Computed values

compound, space group, system, functional, remark, net spin magnetization integrated over the cell [μ_B], max. atomic spin moment ms [μ_B]
HfSSe, No. 164, "neutral V_S defect, 24-atom cell", r²SCAN+D3(BJ), "doubtful: the moment doesn't fit the electron count, so bands are partly filled on this k-mesh", 1.718, 0.241